DFT results

NiFeO(PO4) in Pnma, No. 62, temperature: 300 K
functional: r2SCAN+U
median free path (heat carriers): 37 nm
median speed (heat carriers): 3.4 km/s
median lifetime (heat carriers): 8.8 ps

La2MgGeO6 in R-3, No. 148
functional: r²SCAN
electron Frohlich coupling: 3.89
electron polaron binding: 262 meV
electron polaron mass: 4.8 m_e
mean longitudinal polar phonon: 64 meV

Bi3AsS6 in Cmc21, No. 36
functional: r2SCAN+rVV10 and r2SCAN
hole Frohlich coupling: 1.87
hole polaron binding: 52 meV
hole polaron mass: 2.2 m_e
mean longitudinal polar phonon: 27 meV

BaAu2SiSe3S in P1, No. 1
functional: r2SCAN+rVV10
isochoric specific heat at 298 K: 0.224 J/(g K)

SrCuScSe2S in Cmcm, No. 63
functional: r²SCAN
mean phonon frequency (Sr): 104 cm-1
mean phonon frequency (Cu): 123 cm-1
mean phonon frequency (Sc): 189 cm-1
mean phonon frequency (Se): 140 cm-1
mean phonon frequency (S): 247 cm-1

delafossite YCuO2 in R-3m, No. 166
functional: r²SCAN
band edge's slope at 300 K (conduction edge at a fixed lattice): -0.38 meV/K
band edge's zero point shift (conduction edge at a fixed lattice): -125 meV
band edge's shift at 300 K (conduction edge at a fixed lattice): -200 meV

CdGeP2 chalcopyrite, temperature: 600 K
functional: r²SCAN
frequency below which heat is carried (50%): 38 cm-1
frequency below which heat is carried (90%): 97 cm-1

Ba3MgTaNbO9 in P3m1, No. 156
functional: r²SCAN
remark: without LO-TO splitting
top optical phonon: 802 cm-1

NbS2Br2 in C2/m, No. 12, temperature: 600 K
functional: r2SCAN+rVV10
cubic forces at classical thermal displacements percent of harmonic: 21
four phonon percent of heat carrying phonons scattering: 11
tunnelling percent of conductivity: 7

Sm3Au3Sb4 in I-43d, No. 220
functional: r2SCAN+rVV10 and r2SCAN
remark: signs depend on the cell's orientation
piezoelectric stress coefficient (e14): -0.70 C/m²

ZnIn2Te4 in I-4
functional: r2SCAN+rVV10
mean on site force constant (Zn): 80 N/m
mean on site force constant (In): 116 N/m
mean on site force constant (Te): 102 N/m

Ca3FeN3 in P63/m, No. 176, temperature: 300 K
functional: r²SCAN
frequency below which heat is carried (50%): 75 cm-1
frequency below which heat is carried (90%): 175 cm-1

olivine-type Mg2SiSe4
functional: r²SCAN
static permittivity: 10.1

BiGaTe in Cm, No. 8
functional: r2SCAN+rVV10 and r2SCAN
mean longitudinal polar phonon: 20 meV

K3Y(BO3)2 in Pnnm, No. 58, temperature: 300 K
functional: r²SCAN
frequency below which heat is carried in 100 nm grains (50%): 90 cm-1
frequency below which heat is carried in 100 nm grains (90%): 262 cm-1

Y3Ga5SnO14 in P321, No. 150
functional: HSE06
electronic permittivity: 3.56
refractive index: 1.89
birefringence: 0.043
reflectance below the gap: 0.094
electronic polarisability: 31.0 Å³ per formula unit